First-principles data

1. HfTa₃Ge₄As₃Se [P4mm, #99]: r²SCAN average volume per atom 17.4 A^3/atom
2. Na2Li2SrBi2 [R-3m]: r2SCAN+rVV10 theoretical density 4.85 g/cm³, energy above the lowest-energy combination of other phases 9 meV/atom, E_coh per atom 2.53 eV per atom